Simulation summary

crystal; case; method; remark; segregation energy from the film's middle (negative if favorable) [eV per Si]
a free-standing (111) film of 6 cation layers cut from polar orthorhombic (Pca21) HfO2; polar axis c, with 1 × (OH⁻ added on the positive face and H⁺ added on the negative face), doped with 1 Si for Hf per 45 Å² cell, dopants in the outermost cation layer at the polarization's positive face; r2SCAN on r2SCAN+rVV10 geometries; the same calculation in r2SCAN+rVV10 missed its lab check; -1.326